DFT-PBEsol run on tetragonal Pd2SrSi2 in I4/mmm, (100) surface plane, 10.7 Å thick film finished: surface energy = 1.16 J/m²
hybrid DFT (HSE06) run on orthorhombic ordered In0.6Ga0.4P0.2Sb0.8 in Imm2, (100) surface plane, 4.4 Å thick film (remark: doubtful: it includes the strain energy of another functional's geometry) finished: surface energy = 0.36 J/m²
DFT-PBEsol run on tetragonal Pd8Mn in I4/mmm, (110) surface plane, 11.6 Å thick film finished: surface energy = 1.85 J/m²
EAM (force field) run on MoCo2Al in P4/mmm, (110) surface, 5.7 Å film finished: surface energy = 1.74 J/m²
DFT-PBEsol run on monoclinic In2B2PAs3 in Cm, (010) surface plane, 3.7 Å thick film finished: surface energy = 0.29 J/m²
DFT (r2SCAN) run on tetragonal AlRu3Nb2 in P4/mmm, (110) surface plane, 4.4 Å thick film finished: surface energy = 2.21 J/m²
PET-MAD-S 1.6 (machine-learned potential) run on NbCoAs in Pnma, (010) surface, 7.4 Å film finished: surface energy = 2.17 J/m²
rVV10 run on orthorhombic NiCo4 in Immm, (010) surface plane, 7.0 Å thick film (remark: doubtful: it includes the strain energy of another functional's geometry) finished: surface energy = 2.68 J/m²
SCAN run on xenotime-type scandium orthoarsenate, (110) surface plane, 4.8 Å thick film (remark: doubtful: it includes the strain energy of another functional's geometry) finished: surface energy = 0.98 J/m²
PET-OMAD-S (machine-learned potential) run on tetragonal Ga2Nb2Hf in P4/mbm, (100) surface plane, 17.5 Å thick film finished: surface energy = 2.41 J/m²
DFT (r2SCAN) run on rhombohedral Mo2W2Ta in R-3m, (0001) surface plane, 4.6 Å thick film finished: surface energy = 3.12 J/m²
optB88-vdW run on cubic CoIrSc2 in Fm-3m, (110) surface plane, 11.1 Å thick film (remark: doubtful: it includes the strain energy of another functional's geometry) finished: surface energy = 2.17 J/m²
rev-vdW-DF2 run on tetragonal tetraberyllium boride (Be4B) in P4/nmm, (100) surface plane, 5.0 Å thick film (remark: doubtful: it includes the strain energy of another functional's geometry) finished: surface energy = 2.33 J/m²
DFT-PBEsol run on rhombohedral lithium niobite (LiNbO2) in R3m, (11-20) surface plane, 5.8 Å thick film finished: surface energy = 2.42 J/m²
AM05 run on Ruddlesden–Popper TiLaNaO4, (100) surface plane, 9.4 Å thick film (remark: doubtful: it includes the strain energy of another functional's geometry) finished: surface energy = 0.91 J/m²
EAM (force field) run on tetragonal CoW2 in I4/mcm, (100) surface plane, 11.8 Å thick film finished: surface energy = 2.84 J/m²